{"formula": "L10 FeNi", "sg": "P4/mmm", "experimental value": "FeNi (tetrataenite, P4/mmm): density = 8.28 g/cm³", "xc": "DFT (PBEsol)", "calculated density [g/cm^3]": 8.840, "mean NN distance [angstrom]": 2.467, "Ni–neighbour distance averaged over the 12 closest atoms [angstrom]": 2.478, "Fe–neighbour distance averaged over the 12 closest atoms [angstrom]": 2.478}
{"formula": "Te2MoO9", "sg": "P-3m1", "xc": "DFT (PBEsol)", "calculated density [g/cm^3]": 5.066, "mean NN distance [angstrom]": 1.887, "lattice constant a [angstrom]": 5.350, "unit cell dimension c [angstrom]": 6.548, "Te–neighbour distance averaged over the 6 closest atoms [angstrom]": 1.895}
{"formula": "Cs4Si2As3P", "sg": "Cm", "xc": "DFT (PBEsol)", "calculated density [g/cm^3]": 4.099, "mean NN distance [angstrom]": 2.814, "lattice constant a [angstrom]": 16.05, "unit cell dimension b [angstrom]": 6.349, "unit cell dimension c [angstrom]": 7.511, "conventional unit cell angle β [deg]": 116.7}
{"formula": "Ba2ZrHfO6", "sg": "P4/mmm", "xc": "DFT (r2SCAN)", "calculated density [g/cm^3]": 7.254, "mean NN distance [angstrom]": 2.259, "Hf–neighbour distance averaged over the 5 closest atoms [angstrom]": 2.082}
{"formula": "LaSc3Co4Te4", "sg": "P-43m", "xc": "DFT (PBE)", "calculated density [g/cm^3]": 7.090, "mean NN distance [angstrom]": 2.660, "lattice constant a [angstrom]": 6.205, "Sc–neighbour distance averaged over the 4 closest atoms [angstrom]": 2.660, "La–neighbour distance averaged over the 4 closest atoms [angstrom]": 2.769}
{"formula": "Zr2Ti2GaAl3", "sg": "P2/m", "xc": "DFT (PBE)", "calculated density [g/cm^3]": 5.013, "mean NN distance [angstrom]": 2.912, "lattice constant a [angstrom]": 5.835, "unit cell dimension b [angstrom]": 2.952, "unit cell dimension c [angstrom]": 8.247, "conventional unit cell angle β [deg]": 90.05}
{"formula": "Ga4AlIn3Sb8", "sg": "R3m", "xc": "DFT-LDA", "calculated density [g/cm^3]": 5.630, "mean NN distance [angstrom]": 2.654, "lattice constant a [angstrom]": 8.774, "unit cell dimension c [angstrom]": 21.56, "Al–neighbour distance averaged over the 4 closest atoms [angstrom]": 2.654, "In–neighbour distance averaged over the 4 closest atoms [angstrom]": 2.753}
{"formula": "Pb4TeSe3", "sg": "Pm-3m", "xc": "rev-vdW-DF2", "calculated density [g/cm^3]": 8.044, "mean NN distance [angstrom]": 3.134, "lattice constant a [angstrom]": 6.269, "Se–neighbour distance averaged over the 6 closest atoms [angstrom]": 3.134, "Te–neighbour distance averaged over the 6 closest atoms [angstrom]": 3.134}
{"formula": "SnSi2Ge", "sg": "P3m1", "xc": "DFT (r2SCAN)", "calculated density [g/cm^3]": 4.244, "mean NN distance [angstrom]": 2.469, "lattice constant a [angstrom]": 4.080, "unit cell dimension c [angstrom]": 13.44, "Ge–neighbour distance averaged over the 4 closest atoms [angstrom]": 2.459, "Si–neighbour distance averaged over the 4 closest atoms [angstrom]": 2.507}
{"formula": "Mg2CdZnTe2O2", "sg": "Pm", "xc": "DFT (r2SCAN)", "calculated density [g/cm^3]": 5.344, "mean NN distance [angstrom]": 2.203, "lattice constant a [angstrom]": 6.239, "unit cell dimension b [angstrom]": 3.952, "unit cell dimension c [angstrom]": 6.472, "conventional unit cell angle β [deg]": 90.30}
{"formula": "NaLiTaNbO6", "sg": "R3", "xc": "DFT (PBE)", "calculated density [g/cm^3]": 5.682, "mean NN distance [angstrom]": 1.983, "lattice constant a [angstrom]": 5.389, "unit cell dimension c [angstrom]": 13.94, "Li–neighbour distance averaged over the 6 closest atoms [angstrom]": 2.239, "Na–neighbour distance averaged over the 6 closest atoms [angstrom]": 2.434}
{"formula": "HfZr2S2Se2Te2", "sg": "C2", "xc": "r2SCAN+D3(BJ)", "calculated density [g/cm^3]": 5.703, "mean NN distance [angstrom]": 2.648, "lattice constant a [angstrom]": 6.587, "unit cell dimension b [angstrom]": 11.41, "unit cell dimension c [angstrom]": 6.508, "conventional unit cell angle β [deg]": 93.49}
{"formula": "Si2WGeO8", "sg": "I-42m", "xc": "rev-vdW-DF2", "calculated density [g/cm^3]": 4.930, "mean NN distance [angstrom]": 1.775, "lattice constant a [angstrom]": 4.444, "unit cell dimension c [angstrom]": 15.03, "Ge–neighbour distance averaged over the 4 closest atoms [angstrom]": 2.070, "W–neighbour distance averaged over the 4 closest atoms [angstrom]": 1.792}
{"formula": "LuGaO3", "sg": "R3c", "experimental value": "LuGaO3 (phase not stated): density = 8.8 g/cm³", "xc": "DFT (PBE)", "calculated density [g/cm^3]": 8.285, "mean NN distance [angstrom]": 2.012, "lattice constant a [angstrom]": 5.402, "unit cell dimension c [angstrom]": 13.92, "Ga–neighbour distance averaged over the 6 closest atoms [angstrom]": 2.048}
{"formula": "SnSiGe8C2", "sg": "Cm", "xc": "DFT (PBEsol)", "calculated density [g/cm^3]": 5.358, "mean NN distance [angstrom]": 2.202, "lattice constant a [angstrom]": 19.84, "unit cell dimension b [angstrom]": 3.789, "unit cell dimension c [angstrom]": 6.567, "conventional unit cell angle β [deg]": 109.3}
{"formula": "HfZrSiGeO8", "sg": "I-4m2", "xc": "DFT (PBE)", "calculated density [g/cm^3]": 5.981, "mean NN distance [angstrom]": 1.774, "lattice constant a [angstrom]": 6.702, "unit cell dimension c [angstrom]": 6.161, "Si–neighbour distance averaged over the 4 closest atoms [angstrom]": 1.649, "Ge–neighbour distance averaged over the 4 closest atoms [angstrom]": 1.753}
{"formula": "In2AlPAs2", "sg": "Pm", "xc": "DFT (PBEsol)", "calculated density [g/cm^3]": 4.762, "mean NN distance [angstrom]": 2.499, "lattice constant a [angstrom]": 7.198, "unit cell dimension b [angstrom]": 4.157, "unit cell dimension c [angstrom]": 10.20, "conventional unit cell angle β [deg]": 90.03}
{"formula": "HfZrTi2O8", "sg": "P2", "xc": "DFT (PBE)", "calculated density [g/cm^3]": 5.238, "mean NN distance [angstrom]": 1.963, "lattice constant a [angstrom]": 5.511, "unit cell dimension b [angstrom]": 5.524, "unit cell dimension c [angstrom]": 5.818, "conventional unit cell angle β [deg]": 118.0}
{"formula": "Zn2SeS", "sg": "P-4m2", "xc": "DFT (PBEsol)", "calculated density [g/cm^3]": 4.830, "mean NN distance [angstrom]": 2.360, "S–neighbour distance averaged over the 4 closest atoms [angstrom]": 2.339, "Se–neighbour distance averaged over the 4 closest atoms [angstrom]": 2.424}
{"formula": "Rb2ScInF6", "sg": "Fm-3m", "xc": "DFT (PBE)", "calculated density [g/cm^3]": 3.658, "mean NN distance [angstrom]": 2.347, "lattice constant a [angstrom]": 9.312, "Rb–neighbour distance averaged over the 12 closest atoms [angstrom]": 3.306}
{"formula": "Sn2PbGe5Te2Se6", "sg": "Cm", "xc": "rVV10", "calculated density [g/cm^3]": 5.661, "mean NN distance [angstrom]": 2.698, "lattice constant a [angstrom]": 9.360, "unit cell dimension b [angstrom]": 8.260, "unit cell dimension c [angstrom]": 12.54, "conventional unit cell angle β [deg]": 111.6}
{"formula": "NiRu", "sg": "P4/mmm", "xc": "DFT (PBEsol)", "calculated density [g/cm^3]": 11.14, "mean NN distance [angstrom]": 2.563, "Ni–neighbour distance averaged over the 12 closest atoms [angstrom]": 2.563, "Ru–neighbour distance averaged over the 12 closest atoms [angstrom]": 2.563}
{"formula": "CuPd3", "sg": "Pm-3m", "xc": "DFT (PBE)", "calculated density [g/cm^3]": 10.93, "mean NN distance [angstrom]": 2.740, "lattice constant a [angstrom]": 3.875, "Pd–neighbour distance averaged over the 12 closest atoms [angstrom]": 2.740, "Cu–neighbour distance averaged over the 12 closest atoms [angstrom]": 2.740}
{"formula": "MgSnSe2", "sg": "P4/mmm", "xc": "DFT (PBE)", "calculated density [g/cm^3]": 5.046, "mean NN distance [angstrom]": 2.914, "Sn–neighbour distance averaged over the 6 closest atoms [angstrom]": 2.915, "Mg–neighbour distance averaged over the 6 closest atoms [angstrom]": 2.915}